{"formula": "HfV8MoW2", "sg": "P3m1", "xc": "PET-OMat-S (machine-learned potential)", "Debye temperature from elastic constants [K]": 351.6}
{"formula": "CdZn6S7", "sg": "C2", "case": "neutral Zn vacancy (site 3 of 3), 28-atom cell", "xc": "DFT (LDA)", "remark": "doubtful", "total spin magnetic moment of the cell [μB]": 0.307, "maximum local spin moment [μB]": 0.102}
{"formula": "Ti2Pt3", "sg": "Cmcm", "case": "(001) surface, 9.2 Å film", "xc": "DFT (r2SCAN)", "average nearest-neighbour interatomic distance [Å]": 2.581, "slab thickness between the outermost nuclei [Å]": 6.898, "closest atom–atom distance [Å]": 2.563}
{"formula": "pilsenite (Bi4Te3)", "sg": "R-3m", "xc": "hybrid DFT (HSE06)", "computed gap between the highest occupied and lowest unoccupied levels [eV]": 0.032}
{"formula": "RbMgBi", "sg": "P4/nmm", "case": "neutral Mg vacancy, 24-atom cell", "xc": "DFT (PBEsol)", "remark": "doubtful", "total spin magnetic moment of the cell [μB]": 0.222, "maximum local spin moment [μB]": 0.029}
{"formula": "M-type lutetium tantalate", "sg": "C2/c", "case": "Fe substitutional on Ta, 1 in 4", "xc": "hybrid DFT (HSE06)", "computed widest gap in the density of states around EF [eV]": 2.279, "computed gap between the highest occupied and lowest unoccupied levels [eV]": 2.279, "total spin magnetic moment of the cell [μB]": 3, "maximum local spin moment [μB]": 2.764}
{"formula": "alpha-diniobium carbide(010) surface", "sg": "Pnma", "case": "4.6 Å film", "xc": "DFT (PBEsol)", "computed VBM–CBM gap [eV]": 0.00, "experimental value": "bulk NbC0.5 (alloy, orthorhombic): band gap 0 eV (a metal, no gap)"}
{"formula": "Zr3Pd4Sb2As2", "sg": "I-42m", "xc": "DFT (r2SCAN)", "harmonic mean of the directional hole effective masses [m_e]": 0.402}
{"formula": "Hf2TiPd4As4", "sg": "Pm", "case": "Te substituting for As (next to 2 Hf, 4 Pd and 1 Ti), 1 in 16", "xc": "optB86b-vdW", "remark": "doubtful: it includes the strain energy of another functional's geometry", "ΔE_sub [eV]": 0.39}
{"formula": "YPd2Si2", "case": "thin (100)-oriented layer, about 8 Å thick, with Au for the outermost Pd", "xc": "DFT (PBEsol)", "remark": "doubtful", "density of states within about 0.2 eV of the Fermi energy [states/eV per atom]": 0.500}
{"formula": "AlB2-type tantalum diboride", "case": "Te substitutional on B, 1 in 16", "xc": "r2SCAN+SOC", "ΔE_sub [eV]": 10.78}
{"formula": "tetragonal germanium phosphide(110) surface", "sg": "I4mm", "case": "5.0 Å film", "xc": "r2SCAN+D3(BJ)", "surface energy per unit area [J/m^2]": 0.69}
{"formula": "La4HfTi2O12", "sg": "R-3", "xc": "hybrid DFT (HSE06)", "calculated density [g/cm3]": 7.042, "average nearest-neighbour interatomic distance [Å]": 2.056, "cell parameter a [Å]": 5.617, "c [Å]": 26.46, "Ti–neighbour distance averaged over the 6 closest atoms [Å]": 1.977, "Hf–neighbour distance averaged over the 6 closest atoms [Å]": 2.052}
{"formula": "PdNi4(110) surface", "sg": "I4/m", "case": "12.0 Å film", "xc": "DFT (r2SCAN)", "surface energy per unit area [J/m^2]": 2.47}
{"formula": "CaCuAl(100) surface", "sg": "Pnma", "case": "3.5 Å film", "xc": "r2SCAN+D3(BJ)-ATM", "surface energy per unit area [J/m^2]": 1.13}
{"formula": "Co5Cu3", "sg": "Fmm2", "case": "neutral Co vacancy (next to 8 Co and 4 Cu), 32-atom cell, Co-rich", "xc": "DFT (PBEsol)", "defect formation energy [eV]": 1.75}
{"formula": "YSc2GaC", "sg": "P4/mmm", "xc": "optB86b-vdW", "density of states within about 0.4 eV of the Fermi energy [states/eV per atom]": 0.404}
{"formula": "Mg2Pd4In3", "sg": "P-3m1", "xc": "SevenNet-0 (machine-learned potential)", "formation energy [eV per atom]": -0.57}
{"formula": "In4GeS3(100) surface", "sg": "I4/mmm", "case": "11.2 Å film", "xc": "hybrid DFT (HSE06)", "density of states within about 0.2 eV of the Fermi energy [states/eV per atom]": 0.188}
{"formula": "Zr3RhGa5(10-10) surface", "sg": "P-62m", "case": "17.2 Å film", "xc": "hybrid DFT (HSE06)", "remark": "doubtful: it includes the strain energy of another functional's geometry", "surface energy per unit area [J/m^2]": 1.55}
{"formula": "CaMnAsH(100) surface", "sg": "P4/nmm", "case": "5.7 Å film", "xc": "mBEEF", "computed VBM–CBM gap [eV]": 0.00}
{"formula": "Ir5CoAl4", "case": "thin (110)-oriented layer, about 8 Å thick, with Cu for the outermost Co", "xc": "hybrid DFT (HSE06)", "density of states within about 0.2 eV of the Fermi energy [states/eV per atom]": 0.349, "maximum local spin moment [μB]": 2.475}
{"formula": "Y2Co2Ga", "sg": "Cmmm", "xc": "hybrid DFT (HSE06)", "density of states within about 0.2 eV of the Fermi energy [states/eV per atom]": 0.458, "spin polarisation of the electronic states near the Fermi level [%]": -2.90, "maximum local spin moment [μB]": 1.612}
{"formula": "InSbTe4(010) surface", "sg": "C2/m", "case": "8.6 Å film", "xc": "DFT (LDA)", "surface energy per unit area [J/m^2]": 0.53}
{"formula": "VNi2Ga(110) surface", "sg": "P4/mmm", "case": "3.7 Å film", "xc": "PET-OMat-S (machine-learned potential)", "surface energy per unit area [J/m^2]": 1.83}
{"formula": "Mn6AlGa", "sg": "P4/mmm", "xc": "DFT (LDA)", "remark": "doubtful: it includes the strain energy of another functional's geometry", "alloy formation enthalpy from the Pm-3m parent compounds Mn3Ga and Mn3Al [meV per atom]": -46.84}
{"formula": "Cs2CaI4", "sg": "I4/mmm", "xc": "DFT (r2SCAN)", "computed widest gap in the density of states around EF [eV]": 4.192, "computed gap between the highest occupied and lowest unoccupied levels [eV]": 4.192}
{"formula": "MgAgCl3", "sg": "P-31m", "xc": "N12", "electron effective mass m* [m_e]": 0.49}
{"formula": "ZrSnS2Se2", "sg": "C2/m", "case": "atomically thin sheet, 3 layers", "xc": "HSE06+D3", "computed VBM–CBM gap [eV]": 0.64}
{"formula": "La3Sn4Bi", "sg": "I4/mcm", "case": "neutral La vacancy (8-fold site), 32-atom cell", "xc": "HSE03", "density of states within about 0.4 eV of the Fermi energy [states/eV per atom]": 0.448}
{"formula": "ZrCoZn", "sg": "P31m", "case": "Au substitutional on Co (9-fold site), 1 in 9", "xc": "DFT (PBEsol)", "density of states within about 0.4 eV of the Fermi energy [states/eV per atom]": 0.822, "spin polarisation of the electronic states near the Fermi level [%]": -2.57, "maximum local spin moment [μB]": 0.348}
{"formula": "CsHg2GaTe4", "sg": "I222", "xc": "DFT (PBEsol)", "lowest optical phonon frequency at Γ (imaginary shown as negative) [cm^-1]": 14.19}